DFT results

At the r²SCAN level, monoclinic AgAuBa in C2/m shows a shortest Au–neighbor distance in the first coordination shell of 2.794 Å and a longest center-to-vertex distance in the Au coordination polyhedron of 2.861 Å. At the r²SCAN level, HfTi3Co2Au2 in Cm shows a shortest Au–neighbor distance in the first coordination shell of 2.703 Å and a longest center-to-vertex distance in the Au coordination polyhedron of 2.851 Å.